Simulation summary

Ta5Ge3B (P63/mcm)
functional: PBE
atomic volume: 15 Å³ per atom

Lu₄Cu₆S₉ (P1̄)
functional: r2SCAN
atomic volume: 19 Å³ per atom

Lu₂GaAlO₆ (P2₁/c)
functional: HSE06
atomic volume: 10 Å³ per atom

YNi2Al3 (P6/mmm)
functional: r2SCAN
atomic volume: 16 Å³ per atom

Pt₇Ga₃ (C2/m)
functional: PBE
atomic volume: 15 Å³ per atom

Ca₂LuRh₂ (Immm)
functional: PBE
atomic volume: 24 Å³ per atom

TiOSe (P2₁3)
functional: r²SCAN+rVV10
atomic volume: 14 Å³ per atom

BaPbLaFeO₆ (P1)
functional: r²SCAN+U
atomic volume: 14 Å³ per atom

KOsO₃ (R3̄)
functional: r2SCAN
atomic volume: 15 Å³ per atom

Fe₇RhN (I4̄m2)
functional: r2SCAN
atomic volume: 12 Å³ per atom

Mn₃B₁₀ (C2/m), spin-paired calculation
functional: r2SCAN
atomic volume: 7 Å³ per atom

LuHfTaO₆ (Imm2)
functional: r2SCAN
atomic volume: 11 Å³ per atom